Compound & Symmetry & Case & Theory & Change in cell volume [%] \\
\hline
V2Ir3Zn & P4/mmm, tetragonal & 4.5 GPa & r2SCAN & -1.663 \\
C5H12O4 & I-4, tetragonal & 4 GPa & HSE06+D3 & -11.34 \\
Ag4CuAuNb2Te8 & I-4m2 & at 4.5 GPa & HSE06 & -14.20 \\
La2OSeF2 & R-3m, rhombohedral & 4 GPa & r2SCAN & -3.670 \\
La3Ni2N6 & I4/mmm, tetragonal & 6 GPa & r2SCAN & -3.357 \\
CrMoN2 & P4/mmm, tetragonal & 3 GPa & PBEsol & -0.948 \\
Ba3ZnP2O & P4/mmm, tetragonal & 3 GPa & HSE06 & -6.886 \\
Ga4Se3S & P63mc, hexagonal & 1.5 GPa & HSE06+D3 & -3.501 \\